## La4PtGa (space group P21/m)
r2SCAN results
mean Bader basin volume V_Bader of La: 29.3 Å3
mean Bader basin volume V_Bader of Pt: 35.0 Å3
mean Bader basin volume V_Bader of Ga: 37.0 Å3